Task: estimate the DFT (r2SCAN) result for triclinic Al2Ga2Zn3HgAs4S4 in P1, triclinic.
Answer: ρ 4.83 g/cm³ and atomisation energy per atom 3.22 eV per atom

Task: estimate the vdW-DF-cx result for hexagonal GeS2 in P6_3mc, hexagonal.
Answer: ρ 3.88 g/cm³ and ΔE vs. competing phases 61 meV atom⁻¹
When GeS2 (orthorhombic, Fdd2) is measured, the density is 2.94 g/cm³ (287 K).

Task: estimate the DFT (r2SCAN) result for orthorhombic RuAgBa2O6 in Pmc2_1, orthorhombic.
Answer: ρ 6.77 g/cm³, atomisation energy per atom 4.75 eV per atom and total DOS at the Fermi energy 0.278 per eV per atom

Q: What does r2SCAN+rVV10 give for tetragonal MgCl2 in P-4m2, tetragonal?
A: The ρ is 2.04 g/cm³ and the atomisation energy per atom is 3.57 eV per atom.
When MgCl2 (R-3m) is measured, the cohesive energy is 1032.4 kJ/mol (enthalpy of atomisation at 298 K). When MgCl2 (hexagonal, R-3m) is measured, the density is 2320 kg/m³ (298 K).

Q: What does DFT (r2SCAN) give for TiNbWBi in P4/nmm?
A: The ρ is 10.82 g/cm³, the ΔE vs. competing phases is 76 meV atom⁻¹, the atomisation energy per atom is 5.43 eV per atom and the total DOS at the Fermi energy is 0.66 per eV per atom.

Q: What does r2SCAN+rVV10 give for monoclinic Ge3Se4 in C2/m, monoclinic?
A: The ρ is 5.60 g/cm³, the ΔE vs. competing phases is 107 meV atom⁻¹, the atomisation energy per atom is 3.45 eV per atom and the total DOS at the Fermi energy is 0.32 per eV per atom.

Task: estimate the r2SCAN+rVV10 result for TlIn2F7 in Immm.
Answer: ρ 6.28 g/cm³, ΔE vs. competing phases -5 meV atom⁻¹ and atomisation energy per atom 4.08 eV per atom

Q: What does r2SCAN+rVV10 give for AgMgInTe3 in C2221?
A: The ρ is 5.22 g/cm³, the ΔE vs. competing phases is 8 meV atom⁻¹ and the atomisation energy per atom is 3.08 eV per atom.

Q: What does r2SCAN+U+rVV10 give for trigonal Cr3H3SiCO6 in P-3, trigonal?
A: The ρ is 3.29 g/cm³ and the ΔE vs. competing phases is 37 meV atom⁻¹.

Task: estimate the DFT (r2SCAN) result for orthorhombic NbTlTeO6 in Ima2, orthorhombic.
Answer: ρ 6.30 g/cm³, ΔE vs. competing phases -58 meV atom⁻¹ and atomisation energy per atom 4.90 eV per atom

Task: estimate the BEEF-vdW result for hexagonal Mo3HgTe3 in P6_3/m, hexagonal.
Answer: ρ 6.03 g/cm³

Task: estimate the DFT (r2SCAN) result for Ca2YCuS4 in Pnma.
Answer: ρ 3.33 g/cm³, ΔE vs. competing phases 51 meV atom⁻¹ and atomisation energy per atom 4.99 eV per atom

Task: estimate the DFT (r2SCAN) result for vaterite-type YBO3 in C2/c, monoclinic.
Answer: ρ 4.50 g/cm³, ΔE vs. competing phases -83 meV atom⁻¹ and atomisation energy per atom 7.14 eV per atom

Task: estimate the revTPSS result for tetragonal Zn2PtIr in P4/mmm, tetragonal.
Answer: ρ 15.86 g/cm³ and total DOS at the Fermi energy 0.26 per eV per atom

Task: estimate the r2SCAN+rVV10 result for orthorhombic CuSiO3 in Pmma, orthorhombic.
Answer: ρ 4.14 g/cm³, ΔE vs. competing phases 56 meV atom⁻¹ and atomisation energy per atom 5.60 eV per atom

Q: What does DFT (r2SCAN) give for zincblende CaTe?
A: The ρ is 3.14 g/cm³ and the atomisation energy per atom is 3.82 eV per atom.
Experiment gives CaTe (B1, Fm-3m) a density of 4.33 g/cm³. Experiment gives CaTe (Fm-3m) a cohesive energy of 662 kJ/mol (heats of formation).

Q: What does optB86b-vdW give for rhombohedral TaTeS in R-3m, rhombohedral (spin-paired calculation)?
A: The ρ is 8.24 g/cm³ and the total DOS at the Fermi energy is 1.239 per eV per atom.

Q: What does r2SCAN+U give for monoclinic AlScCoO4 in P2/m, monoclinic?
A: The ρ is 4.26 g/cm³ and the ΔE vs. competing phases is 39 meV atom⁻¹.

Task: estimate the DFT (r2SCAN) result for cubic CdS in F-43m, cubic.
Answer: ρ 4.73 g/cm³, ΔE vs. competing phases -415 meV atom⁻¹ and atomisation energy per atom 2.81 eV per atom
Experiment gives it a density of 4.82 g/cm³ (cubic). Experiment gives CdS (P63mc) a cohesive energy of 2.84 eV per atom (heats of formation).

Q: What does DFT (r2SCAN) give for tetragonal BiSnW11Ta8 in P4mm, tetragonal?
A: The ρ is 16.86 g/cm³, the atomisation energy per atom is 7.53 eV per atom and the total DOS at the Fermi energy is 0.45 per eV per atom.

Q: What does DFT (r2SCAN) give for hexagonal Ga5In3Zn8O20 in P6_3/mmc, hexagonal?
A: The ρ is 6.16 g/cm³, the ΔE vs. competing phases is 33 meV atom⁻¹ and the atomisation energy per atom is 4.33 eV per atom.

Q: What does r2SCANh give for tetragonal RuZr2ThBa24O32 in P4/mmm, tetragonal?
A: The ρ is 5.68 g/cm³ and the ΔE vs. competing phases is 69 meV atom⁻¹.

Q: What does DFT (r2SCAN) give for hexagonal ZrO?
A: The ρ is 6.92 g/cm³, the ΔE vs. competing phases is -42 meV atom⁻¹, the atomisation energy per atom is 7.16 eV per atom and the total DOS at the Fermi energy is 0.02 per eV per atom.

Q: What does DFT (r2SCAN) give for rhombohedral Pt3La2NaAs3 in R-3c, rhombohedral?
A: The ρ is 9.20 g/cm³, the ΔE vs. competing phases is 37 meV atom⁻¹, the atomisation energy per atom is 4.99 eV per atom and the total DOS at the Fermi energy is 0.37 per eV per atom.